DFT results

| Compound | Space group | System | Method | Electron-phonon coupling constant λ | Conduction-electron mean free path at 300 K [nm] |
|---|---|---|---|---|---|
| Ti3Nb | Cmcm | - | DFT-r2SCAN | 0.912 | 1.555 |
| NbTi3C4 | Cmmm | - | DFT-r2SCAN | 0.413 | 8.478 |
| Ag3CuPd2Sn2 | Amm2 | - | DFT-r2SCAN | 0.469 | 7.632 |
| Ti2CGe MAX phase | P63/mmc | +1% biaxial strain in the (10-10) plane | DFT-PBEsol | 0.314 | 8.388 |